Simulation summary

compound; case; theory; remark; Bader charge of Mo (ground state) [e]; Bader charge of Mo (with the core hole, counting its charge) [e]; local spin moment of Mo (ground state) [μB]; local spin moment of Mo (with the core hole) [μB]
O-covered Mo(110) (0.50 ML, threefold sites, 2×1); "surface Mo atom (bonded to O and 10 Mo, and to O of the adsorbate; 1.2 Å below the adsorbate-free surface's top heavy atom; one of 2 alike) beside intact adsorbed MoOCl4, adsorption density 0.89 nm⁻²"; r2SCAN on r2SCAN+rVV10 geometries; "partly dissociated, with a bond stretched by over 18%; at best metastable, as a reacted form is lower"; 0.61; 0.16; -0.01; -0.11